Computed values

r2SCAN ΔSCF on r2SCAN+rVV10 geometries gives an F atom (bonded to C, and to Hf of the surface) of intact adsorbed hexafluorobutadiene on fluorinated monoclinic HfO2(-111), with 18.3 F per nm² (coverage 0.76 per nm²) (remark: not checked against measurements; the surface is metastable, as it has a lower form) a core-level F 1s binding-energy shift (relative to F bonded to C in gaseous C4F6, 1.35 Å from its heavy neighbour) of -0.24 eV, an initial-state part of the F 1s shift (relative to F bonded to C in gaseous C4F6, 1.35 Å from its heavy neighbour) of 1.19 eV and a final-state (screening) part of the F 1s shift (relative to F bonded to C in gaseous C4F6, 1.35 Å from its heavy neighbour) of -1.43 eV. HSE06 ΔSCF on r2SCAN geometries predicts that a nearest-neighbor F_i–Ga_Zr pair in m-zirconium(IV) oxide (charge 0, on the O site with 3 Zr at 2.05 to 2.16 Å, atom: F with 2 Zr at 2.15 to 2.19 Å, 7 O at 2.40 to 2.79 Å and 1 Ga at 2.52 Å, part of the defect) (remark: such values missed their lab check, which had only other elements) has a core-level F 1s binding-energy shift (relative to F on O's site at charge +1) of -1.31 eV. PBEsol ΔSCF on r2SCAN+rVV10 geometries gives an F atom (bonded to Si of the surface; F-surface Si 1.57 Å) of the adsorbed product of the step WF5* → WF4* + F* (earlier: WF6 dissociates at its bond to F) on adsorbate-free β-Si3N4(0001) (adsorbed at a surface density of 0.67 × 10¹⁴ per cm²) (remark: not checked against measurements; the surface is metastable, as it has a lower form; the product may have lower forms) a core-level F 1s binding-energy shift (relative to F bonded to W in gaseous WF6) of -2.44 eV. PBEsol ΔSCF on r2SCAN geometries predicts that a nearest-neighbor F_O–C_O pair in α-aluminum(III) oxide (R-3c, #167) (charge -3, atom: F with 2 Al at 1.78 to 1.89 Å and 2 O at 2.26 to 2.28 Å, part of the defect) (remark: such values missed their lab check, which had only other elements) has a core-level F 1s binding-energy shift (relative to F on O's site at charge +1) of -4.11 eV.